Computed values

Compound; Symmetry; Theory; Result
Y3InO6; R-3; r2SCAN meta-GGA; "hole Fröhlich polaron binding energy 406 meV; electron polaron binding energy (Fröhlich model) 121 meV"
LiNbO2; R3m; r2SCAN meta-GGA; "hole Fröhlich polaron binding energy 50 meV; electron polaron binding energy (Fröhlich model) 115 meV"
Ba3Ge2B6O16; P-1; r2SCAN meta-GGA; "hole Fröhlich polaron binding energy 510 meV; electron polaron binding energy (Fröhlich model) 171 meV"
CuPt-ordered GaAlAs2; R3m; r2SCAN meta-GGA; "hole Fröhlich polaron binding energy 9 meV; electron polaron binding energy (Fröhlich model) 4 meV"
monoclinic InSe; -; r2SCAN meta-GGA; "hole Fröhlich polaron binding energy 13 meV; electron polaron binding energy (Fröhlich model) 12 meV"
trechmannite (AgAsS2); -; r2SCAN meta-GGA; "hole Fröhlich polaron binding energy 34 meV; electron polaron binding energy (Fröhlich model) 38 meV"
Ag3Cu3P2S8; P1; r2SCAN meta-GGA; "hole Fröhlich polaron binding energy 18 meV; electron polaron binding energy (Fröhlich model) 10 meV"
Cu2SiS3; Cmc21; r2SCAN meta-GGA; "hole Fröhlich polaron binding energy 18 meV; electron polaron binding energy (Fröhlich model) 15 meV"
MgCd7Te8; F-43m; r2SCAN meta-GGA; "hole Fröhlich polaron binding energy 17 meV; electron polaron binding energy (Fröhlich model) 7 meV"
wurtz-kesterite Ag2ZnSiS4; -; r2SCAN meta-GGA; "hole Fröhlich polaron binding energy 39 meV; electron polaron binding energy (Fröhlich model) 19 meV"
wurtzite-derived ZnSiN2; -; r2SCAN meta-GGA; "hole Fröhlich polaron binding energy 161 meV; electron polaron binding energy (Fröhlich model) 69 meV"
Sr2CaO3; P-3m1; r2SCAN meta-GGA; "hole Fröhlich polaron binding energy 262 meV; electron polaron binding energy (Fröhlich model) 153 meV"
MgZnO2; Pmc21; r2SCAN meta-GGA; "hole Fröhlich polaron binding energy 308 meV; electron polaron binding energy (Fröhlich model) 86 meV"
BaSiO3; R-3m; r2SCAN meta-GGA; "hole Fröhlich polaron binding energy 324 meV; electron polaron binding energy (Fröhlich model) 151 meV"
SrB2Se6; Cmc21; r2SCAN meta-GGA; "hole Fröhlich polaron binding energy 47 meV; electron polaron binding energy (Fröhlich model) 32 meV"
InAlSb2; I-42d; r2SCAN meta-GGA; "hole Fröhlich polaron binding energy 4 meV; electron polaron binding energy (Fröhlich model) 2 meV"
AgMg2InTe4; I-42m; r2SCAN meta-GGA; "hole Fröhlich polaron binding energy 21 meV; electron polaron binding energy (Fröhlich model) 9 meV"
tungstenite (WS2); P63/mmc; r2SCAN meta-GGA; "hole Fröhlich polaron binding energy 0.1 meV; electron polaron binding energy (Fröhlich model) 0.1 meV"
YAgO2; P63/mmc; r2SCAN meta-GGA; electron polaron binding energy (Fröhlich model) 87 meV
SrTiO3; P21/m; r2SCAN meta-GGA; "hole Fröhlich polaron binding energy 313 meV; electron polaron binding energy (Fröhlich model) 435 meV"
thortveitite-type In2Si2O7; -; r2SCAN meta-GGA; "hole Fröhlich polaron binding energy 463 meV; electron polaron binding energy (Fröhlich model) 120 meV"
Ag2InAlTe4; I-4; r2SCAN meta-GGA; "hole Fröhlich polaron binding energy 9 meV; electron polaron binding energy (Fröhlich model) 5 meV"
Mg2SnSiP4; I-4; r2SCAN meta-GGA; "hole Fröhlich polaron binding energy 23 meV; electron polaron binding energy (Fröhlich model) 17 meV"
MgZn2O3; Cc; r2SCAN meta-GGA; "hole Fröhlich polaron binding energy 236 meV; electron polaron binding energy (Fröhlich model) 72 meV"